aluminum iodide (P2_1/c); AM05 (remark: it relaxed far from the starting structure); length of lattice vector a: 16.179 angstrom; unit-cell parameter b: 12.804 angstrom; length of lattice vector c: 21.666 angstrom; angle β between lattice vectors a and c: 110.80 degrees
BaY2CuO5 (Pnma); r2SCAN+D3 (remark: in its own antiferromagnetic order); magnetic moment per atom: 0.0 μB/atom